Task: estimate the a search for hops corrected in HSE06 (with a learned potential, which alone relaxed some or all structures) result for zircon-type ScPO₄ (space group No. 141) (ion: H, by: interstitial, directions: 1).
Answer: HSE06 migration barrier of interstitial H along the lowest-energy path 0.27 eV

Task: estimate the a search for hops corrected in HSE06 (with a learned potential, which alone relaxed some or all structures) result for perovskite SnBaO₃ (ion: H, by: interstitial, directions: 1).
Answer: HSE06 migration barrier of interstitial H along the lowest-energy path 0.42 eV

Task: estimate the a search for hops corrected in HSE06 (with a learned potential, which alone relaxed some or all structures) result for MgSiO₃ (space group No. 12) (ion: H, by: interstitial, directions: 1).
Answer: HSE06 migration barrier of interstitial H along the lowest-energy path 0.14 eV

Task: estimate the a search for hops corrected in HSE06 (with a learned potential, which alone relaxed some or all structures) result for cubic BaZrO3 (space group Pm-3m) (ion: H, by: interstitial, directions: 1).
Answer: HSE06 migration barrier of interstitial H along the lowest-energy path 0.38 eV

Q: What does a search for hops corrected in HSE06 (with a learned potential, which alone relaxed some or all structures) give for the tungsten oxide WO₃ (space group No. 62) (ion: H, by: interstitial, directions: 1)?
A: The HSE06 migration barrier of interstitial H along the lowest-energy path is 0.14 eV.

Q: What does HSE06 (on a learned potential's structures, which DFT didn't relax again where its forces were small, with any size correction from that potential's own relaxations, and in HSE06's lattice) give for K3Ba3NbO7 (space group R3) (ion: H, by: interstitial, directions: 1)?
A: The HSE06 migration barrier of interstitial H along the lowest-energy path is 0.75 eV.

Task: estimate the a search for hops corrected in HSE06 (with a learned potential, which alone relaxed some or all structures) result for BaGe₂O₅ (space group No. 64).
Answer: HSE06 migration barrier of interstitial H along the lowest-energy path 0.72 eV